r2SCAN+rVV10 run on W₀.₆₅Zr₀.₃₅S₂ (space group No. 160), configurationally random alloy finished: mean nearest neighbour distances (W–S) = 2.42 Å, mean nearest neighbour distances (Zr–S) = 2.55 Å
r2SCAN with HSE06 band edges run on brownmillerite In₂Sr₂O₅, In-site vacancy, 4b site (0.25, 0.56, 0.03) finished: transition level above valence band (+1/0) = 0.08 eV, transition level below conduction band (+1/0) = 2.23 eV, transition level above valence band (-2/-3) = 1.45 eV, transition level below conduction band (-2/-3) = 0.86 eV
HSE06 hybrid DFT run on polar orthorhombic zirconium dioxide, Cu atom occupying a Zr lattice site (remark: further charges may be stable) finished: transition level above valence band (-2/-3) = 3.83 eV, transition level below conduction band (-2/-3) = 1.68 eV
r2SCAN meta-GGA run on Zn₂CaAs₂(0001) slab (space group No. 164), outermost layer Zn, subsurface As, from the bulk band edges finished: electron affinity = 3.62 eV
r2SCAN with HSE06 band edges run on BeCN₂ (space group No. 119), P atom occupying a N lattice site, chemical potentials set by the host's decomposition products (remark: further charges may be stable) finished: formation energy with Fermi level at valence band top (charge +2) = 4.46 eV, formation energy with Fermi level at valence band top (charge +1) = 4.74 eV, formation energy with Fermi level at valence band top (charge 0) = 6.12 eV, formation energy with Fermi level at valence band top (charge -1) = 10.45 eV, formation energy with Fermi level at valence band top (charge -2) = 12.91 eV
r2SCAN with HSE06 band edges run on AlAgGe₂O₆ (space group No. 15), N atom occupying an O lattice site, 8f site at (0.15, 0.46, 0.47) (remark: further charges may be stable) finished: zero phonon line (electron capture at charge 0) = 1.66 eV, relaxation energy (electron capture at charge 0) = 0.86 eV, mean phonon energy (electron capture at charge 0) = 66 meV, classical barrier to nonradiative capture (electron capture at charge 0) = 0.18 eV, emission peak if radiative (electron capture at charge 0) = 0.80 eV, emission width at 300 K (electron capture at charge 0) = 0.61 eV
DD-RSH-CAM run on olivine-type calcium thiosilicate, S-on-Si antisite defect finished: transition level above valence band (+2/+1) = 1.63 eV, transition level below conduction band (+2/+1) = 3.65 eV, transition level above valence band (+1/0) = 1.98 eV, transition level below conduction band (+1/0) = 3.30 eV, transition level above valence band (0/-1) = 2.87 eV, transition level below conduction band (0/-1) = 2.42 eV
HSE06 hybrid DFT run on InNbO₄ (indium niobate) (space group No. 12), (010) surface, outermost layer InNbO₄, subsurface InNbO₄, from the bulk band edges finished: ionization energy = 7.76 eV